First-principles data

## TaSn2S2Se4 [C2/m]
HSE06+D3(BJ) results
density of states within about 0.2 eV of the Fermi level: 0.106 states/eV per atom

## Sc4ZrN4 [I4/m], (100) surface, 10.7 Å film
HISS results
density of states within about 0.2 eV of the Fermi level: 0.292 states/eV per atom

## YScAgCu [F-43m]
DFT (PBEsol) results
density of states within about 0.2 eV of the Fermi level: 0.692 states/eV per atom
shear modulus (Hill average): 30.51 GPa
Young's modulus (Hill average): 81.75 GPa
elastic constant C11: 125.8 GPa
elastic constant C12: 64.57 GPa
elastic constant C44: 30.43 GPa

## Sr2NiO3Cl, (100) film, thickness of about 8 Å, with substitution of the outermost Ni by Co
optPBE-vdW results
density of states within about 0.2 eV of the Fermi level: 0.408 states/eV per atom
spin polarisation near the Fermi level: -33.11 %
largest spin moment on one atom: 1.569 μB

## (11-20)-oriented BaPdP surface [P63/mmc], thickness t = 8.3 Å
r2SCAN+SOC results
density of states within about 0.2 eV of the Fermi level: 0.728 states/eV per atom

## (101)-oriented Nb2WSi2 surface [P4/mbm], thickness t = 9.3 Å
HSE06 hybrid DFT results
density of states within about 0.2 eV of the Fermi level: 0.443 states/eV per atom

## (100)-oriented SrNi5P2 surface [Immm], thickness t = 9.1 Å
optPBE-vdW results
density of states within about 0.2 eV of the Fermi level: 0.683 states/eV per atom

## (010)-oriented Au3GaSn surface [P21/m], thickness t = 4.2 Å
HSE12s+SOC results
density of states within about 0.2 eV of the Fermi level: 0.353 states/eV per atom